DFT results

According to r2SCAN+D4, SbSeBr in P21/m has a cell volume per atom of 30.2 Å^3/atom.